Calculated properties

GaSn2Br5 (space group Pbcn)
functional: r²SCAN+rVV10
formation enthalpy: -0.74 eV atom⁻¹

Cs2PbHgI6 (space group I4/m, #87)
functional: r²SCAN+rVV10
average volume per atom: 44.6 A^3/atom

SrRh2Si2 (space group I4/mmm, #139)
functional: r²SCAN
electrical resistivity at 300 K: 16.4 μΩ cm

alpha-BaCu2Se2
functional: r²SCAN
magnetic moment per atom: 0.00 μB/atom

LaOI (space group P4/nmm), temperature: 300
functional: Boltzmann equation in PET-MAD, on a structure that the potential relaxed and DFT didn't
directionally averaged lattice contribution to the thermal conductivity at 300 K (MLFF + BTE): 3.90 W/(m K)
phonon thermal conductivity in the direction of highest conductivity at 300 K from Boltzmann transport calculations with an ML potential: 5.52 W/(m K)
smallest principal value of the MLIP-based BTE lattice thermal conductivity tensor at 300 K: 0.65 W/(m K)
κL anisotropy (max/min) at 300 K from the phonon BTE with an ML potential: 8.47
direction-averaged LTC in the isotopically pure limit at 300 K (MLP-based phonon BTE): 3.90 W/(m K)
mean relative phonon linewidth at 300 K (BTE, machine-learning potential): 1.9 %

Rb2GeBr4 (space group I4/mmm, #139)
functional: r²SCAN, of the electrons alone, at long wavelengths
n_max − n_min: 0.558
refractive index n: 2.217

ScMgAu2 (space group Fm-3m)
functional: PBEsol
average volume per atom: 18.0 A^3/atom

Ir3Pd3Pt4H2 (space group R-3m, #166)
functional: r²SCAN
magnetic moment per atom: 0.00 μB/atom

aluminum oxyiodide (space group Pmmn, #59)
functional: r²SCAN+D4
theoretical density: 4.88 g/cm^3
energy relative to competing phases: 212 meV/atom

NaGeP (space group R3m, #160)
functional: r²SCAN, of the electrons alone, at long wavelengths
n_max − n_min: 0.710
refractive index n: 3.001

Zr3Cu3Sb4 (space group I-43d, #220), compare: mixture
functional: RPBE against the same mixture
RPBE reaction energy for formation from the competing phases: 193 meV/atom

NaLi4ReO6 (space group C2)
functional: r²SCAN
theoretical direct gap Eg^dir: 2.74 eV

Pb2TiGeO6 (space group I4mm), temperature: 300, bands: hse06, carriers: holes, doping: 19
functional: strained cells' stresses (r²SCAN+rVV10)
P-wave modulus (AMSET input): 170 GPa

Li2BaCd2Ge2 (space group R-3m)
functional: r²SCAN+rVV10
theoretical band gap Eg: 0.00 eV

YScP (space group Pnma, #62), wavelength: 633, thickness: 10
functional: PBEsol, from the optical spectrum
Drude plasma frequency: 2.30 eV

HgKr3 (space group P63/mmc, #194)
functional: HSE06
theoretical direct gap Eg^dir: 5.52 eV